formula	symmetry	system	method	remark	result
tetragonal GaNi2Li	I4/mmm	(100) slab, spin-paired calculation	r²SCAN	-	electron work function 4.06 eV
MoPd16Si15	Cm	-	r²SCAN	the magnetic order is undecided	net magnetic moment μ 0.00 μB/atom
Al3O3N	R-3m	interstitial Cu	r²SCAN	with the framework broken	single-atom copper binding energy in the host -8.09 eV
monoclinic Sc6SeS5	C2/m	-	r²SCAN	-	shear modulus μ 55 GPa; Young's modulus 139 GPa
orthorhombic InHg2CuS4	Pmn2_1	(210) slab, slab: large	the study of adsorption in HSE06+D4 (starting from r2SCAN's structures)	at this coverage	HSE06+D4 adsorption energy of hydrogen 0.56 eV
Sc6As5S	C2/m	-	r²SCAN	100% if the elements aren't told apart	area fraction of the dominant facet family in the Wulff shape 67 %
MnP-type palladium monogermanide	-	dilute Co dopant	r²SCAN	-	Co solution enthalpy -0.02 eV; solution enthalpy ΔH_sol of Co at the solid solubility limit 0.19 eV; V(cell with one Co solute) − V(pristine cell) -6.7 Å3
CsIr2O6	Fd-3m	-	GGA-PBEsol	-	calculated density 7.90 g/cm³; E_hull (compound itself excluded from the hull) -67 meV atom⁻¹; N(E_F) 0.86 per eV per atom